Formula	Space group	experiment	Method	Incompressibility [GPa]
SnZnPF	No. 123	-	CHGNet 0.3.0 (machine-learned potential)	74
NbZr3Si2Ge2	Pm	-	PET-MAD-S 1.6 (machine-learned potential)	131
SrTiI$_2$	No. 164	-	SevenNet-l3i5 (machine-learned potential)	26
trigonal tellurium	No. 152	bulk modulus 23 GPa (measurement temperature between 1 and 300 K)	GGA-PBE	21